crystal & space group & system & functional & result \\
\hline
monoclinic NdYBI$_{2}$Br$_{6}$ & C2 & - & r2SCAN & volume 42.2 Å³ per atom \\
NaTaO2 & P63/mmc & - & r2SCAN & bulk modulus 172 GPa \\
Ni3Ga2GeO8 & P213 & - & r2SCAN+U & volume 10.1 Å³ per atom \\
Ni2CuGa & I4/mmm & - & PBEsol & net moment 0.00 μB per atom \\
orthorhombic Zr$_{3}$In & Pmma & - & r2SCAN & shear modulus 45 GPa; Young's modulus 117 GPa \\
Sn(AsO4)(OH)·H2O & P-1 & - & r2SCAN & shear modulus 25 GPa; Young's modulus 63 GPa \\
orthorhombic Gd$_{7}$AlTaV$_{7}$O$_{32}$ & Fmm2 & (010) surface plane & r2SCAN & surface energy 0.64 J/m² \\
cubic Hf$_{4}$C$_{3}$N & Pm$\bar{3}$m & neutral carbon vacancy (VC) & r2SCAN with the RPA's correction & energy of a vacancy of C with the RPA's correction 1.67 eV \\
monoclinic NiCu$_{11}$Ge$_{4}$ & P2$_{1}$/m & - & RPBE & adsorption energy of H by RPBE -0.18 eV \\
Sc2NiAl4Ge2 & I4/mmm & (114) surface, no spin & r2SCAN & surface energy 1.14 J/m² \\
orthorhombic MnTiN$_{2}$ & Pna2$_{1}$ & - & r2SCAN & volume 12.2 Å³ per atom \\
Ge(SeO3)(TeO3) & P213 & (110) surface & r2SCAN+rVV10 & surface energy 1.01 J/m² \\
copper molybdate-III & - & - & r2SCAN+U & largest atomic moment 0.66 μB; magnetisation 0.00 T; lead of parallel spins over the best other order -21 meV per magnetic atom \\
rhombohedral Ag$_{14}$Sb$_{12}$O$_{37}$ & R3 & element: Ag, temperature: 600, vacancies: 0 & PET-MAD corrected by r2SCAN, by classical dynamics & log tracer diffusion coefficient of Ag (or its upper limit) at 600 K in the perfect crystal -5.19 log₁₀ of cm²/s; log10 of Ag's ionic conductivity (or its upper limit) at 600 K in the perfect crystal, in dynamics under a potential corrected by DFT -0.15 S/cm; activation energy of Ag's diffusion in the perfect crystal, in dynamics under a potential corrected by DFT 0.13 eV \\
IrGe2 & I41/acd & - & r2SCAN & energy of formation -0.22 eV per atom \\
rhombohedral NaInI$_{3}$ & R$\bar{3}$ & - & r2SCAN+rVV10 & energy of formation -0.92 eV per atom \\